AgTiS2 (R3m, rhombohedral)
functional: DFT-PBEsol
DOS within ~0.2 eV of E_F: 0.522 states/eV per atom
⟨v_F⟩: 3.626 10⁵ m/s